Computed values

Crystal	Symmetry	Theory	Remark	Result
Au₃Zr₂	P4/nmm, no. 129	r2SCAN+rVV10	the magnetic order is undecided	largest atom-resolved magnetic moment 0.13 μ_B; magnetisation μ0M 0.03 T; spin polarization ratio at the Fermi energy (absolute value) 21 %; energy of the lowest non-ferromagnetic order relative to the ferromagnetic state 2 meV per magnetic atom
TiNiSi-type OsNbSi	-	r2SCAN	-	ΔHf -0.63 eV atom⁻¹